Simulation summary

Crystal, Space group, Case, Theory, Calculated widest band gap in the vicinity of the Fermi level [eV], Calculated HOMO-LUMO energy gap ΔEHL [eV]
triclinic GaAlAsSb, P1, "neutral antisite Sb on the As sublattice (site 2 of 3), 36 atoms per supercell", GW (G0W0 from r2SCAN), 1.199, 1.199